Q: What does DFT-r2SCAN give for rubidium tetrabromopalladate in C2/m?
A: The ρ is 3.85 g/cm^3, the E_compound − E_competing phases is 32 meV/atom and the atomization energy per atom is 2.89 eV/atom.

Q: What does DFT-r2SCAN give for Ba2Fe6Cu3As7 in Imm2?
A: The net magnetic moment μ is 0.00 μ_B/atom.

Q: What does DFT-r2SCAN give for LuPdBe in P63/mmc?
A: The ρ is 9.38 g/cm^3, the E_compound − E_competing phases is 118 meV/atom, the atomization energy per atom is 4.64 eV/atom and the total density of states (TDOS) at E_F is 0.57 per eV per atom.

Task: estimate the DFT-r2SCAN result for Ba2CuPdO4 in P21/m (metal: Li).
Answer: reduction potential vs. Li 2.51 V and specific capacity for the first step of reduction by lithium 21 mAh/g